Compound & Space group & Case & Theory & Result \\
\hline
YTiIrZn & F-43m & - & PBEsol+DMFT & largest long-lived d-shell local moment in the paramagnetic state 0.295 Bohr magnetons; largest instantaneous d-shell magnetic moment 1.671 Bohr magnetons; m*/m$_{band}$ 1.205 \\
2H-niobium(IV) selenide & - & - & PBEsol+DMFT & largest long-lived d-shell local moment in the paramagnetic state 0.283 Bohr magnetons; largest instantaneous d-shell magnetic moment 1.712 Bohr magnetons; m*/m$_{band}$ 1.203 \\
D019 WCo3 & P63/mmc & +1.5% biaxial strain in the (10-10) plane & PBEsol+DMFT & largest long-lived d-shell local moment in the paramagnetic state 0.255 Bohr magnetons; largest instantaneous d-shell magnetic moment 1.474 Bohr magnetons; m*/m$_{band}$ 1.547 \\
MoCo$_{2}$ & Immm & - & PBEsol+DMFT & largest long-lived d-shell local moment in the paramagnetic state 0.344 Bohr magnetons; largest instantaneous d-shell magnetic moment 1.754 Bohr magnetons; m*/m$_{band}$ 1.585 \\
TiSiC$_{2}$ & P6$_{3}$mc & at 5 GPa & PBEsol+DMFT & largest long-lived d-shell local moment in the paramagnetic state 0.039 Bohr magnetons; largest instantaneous d-shell magnetic moment 1.462 Bohr magnetons \\
Ni$_{4}$Au & C2/m & on the lattice of Pt4Au & PBEsol+DMFT & largest long-lived d-shell local moment in the paramagnetic state 0.737 Bohr magnetons; largest instantaneous d-shell magnetic moment 1.052 Bohr magnetons; m*/m$_{band}$ 4.444 \\
NbMn$_{4}$Al & F-43m & - & PBEsol+DMFT & largest long-lived d-shell local moment in the paramagnetic state 2.176 Bohr magnetons; largest instantaneous d-shell magnetic moment 2.880 Bohr magnetons \\
Rb$_{2}$PdS$_{2}$ & Immm & -0.5% uniaxial strain along [100] & PBEsol+DMFT & largest long-lived d-shell local moment in the paramagnetic state 0.024 Bohr magnetons; largest instantaneous d-shell magnetic moment 0.789 Bohr magnetons \\
MoZn$_{3}$ & Pm-3m & - & PBEsol+DMFT & largest long-lived d-shell local moment in the paramagnetic state 0.052 Bohr magnetons; largest instantaneous d-shell magnetic moment 1.653 Bohr magnetons; m*/m$_{band}$ 1.097 \\
copper(II) sulphide & P4$_{2}$/mmc & - & PBEsol+DMFT & largest long-lived d-shell local moment in the paramagnetic state 0.013 Bohr magnetons; largest instantaneous d-shell magnetic moment 0.384 Bohr magnetons; m*/m$_{band}$ 1.005 \\
Pd$_{3}$Si & Pm-3m & - & PBEsol+DMFT & largest long-lived d-shell local moment in the paramagnetic state 0.017 Bohr magnetons; largest instantaneous d-shell magnetic moment 0.723 Bohr magnetons; m*/m$_{band}$ 1.056 \\
vanadium(II) sulfide & Cm & - & PBEsol+DMFT & largest long-lived d-shell local moment in the paramagnetic state 0.292 Bohr magnetons; largest instantaneous d-shell magnetic moment 1.913 Bohr magnetons; m*/m$_{band}$ 1.398 \\
V2CuRuNi2Ga2 & C222 & - & PBEsol+DMFT & largest long-lived d-shell local moment in the paramagnetic state 0.466 Bohr magnetons; largest instantaneous d-shell magnetic moment 1.923 Bohr magnetons; m*/m$_{band}$ 1.435 \\
Hf$_{2}$RuN & Immm & - & PBEsol+DMFT & largest long-lived d-shell local moment in the paramagnetic state 0.108 Bohr magnetons; largest instantaneous d-shell magnetic moment 1.514 Bohr magnetons; m*/m$_{band}$ 1.075 \\
BaSrPd$_{4}$Sn$_{4}$ & P-1 & - & PBEsol+DMFT & largest long-lived d-shell local moment in the paramagnetic state 0.017 Bohr magnetons; largest instantaneous d-shell magnetic moment 0.629 Bohr magnetons; m*/m$_{band}$ 1.006 \\
AlB2-type niobium diboride & P6/mmm & - & PBEsol+DMFT & largest long-lived d-shell local moment in the paramagnetic state 0.079 Bohr magnetons; largest instantaneous d-shell magnetic moment 1.678 Bohr magnetons; m*/m$_{band}$ 1.062 \\